First-principles data

formula & space group & case & method & remark & result \\
\hline
tetragonal AgCrY2C & P4/mmm & Zr(Y), 1 in every 12 substituted & r2SCAN & - & near-Fermi-level density of states (DOS, window half-width ≈ 0.4 eV) 0.402 states/eV per atom; spin polarization around the Fermi energy -4.50 %; net spin magnetization integrated over the cell 15.33 μB; maximum atom-resolved spin moment 2.514 μB \\
Ag3PO4 & P-1 & Co substituting for Ag (4-fold site), 1 in 12 & r2SCAN & doubtful: the moment doesn't fit the electron count, so bands are partly filled on this k-mesh & calculated largest gap near EF 0.432 eV; calculated HOMO-LUMO gap 0.000 eV \\
Ca3Zn & Pnma & (010) surface, 14.9 Å film & r2SCAN+rVV10 & - & work function Φ 2.7 eV \\
Al3Au2NiZrSc2 & - & (010)-oriented slab, thickness ≈ 12 Å, indexed as {10-10} in the underlying hexagonal cell, Hg substituted for the outermost Au & PBEsol & - & work function Φ 3.8 eV \\
PbF3 & - & (001)-oriented slab, thickness t ≈ 9 Å & HSE06 & - & calculated bandgap energy 3.5 eV \\
orthorhombic HgMgSeTe & Pmm2 & V(Hg)^0, simulation box of 32 atoms & HSE06 & doubtful: the run may have ended in a false, metastable or unconverged electronic or spin state & calculated largest gap near EF 1.196 eV; calculated HOMO-LUMO gap 0.000 eV \\
Hf4PdGa & P4/mcc & In substituting for Pd, 1 in 4 & r2SCAN & - & substitution energy 1.3 eV \\
LaCuAlSi2 & I-4m2 & (100) surface, 6.1 Å film & HSEsol & - & calculated bandgap energy 0.0 eV \\